Rh31Mg32YSi32 (Cm) by GGA-PBEsol -> ΔH_f -0.71 eV per atom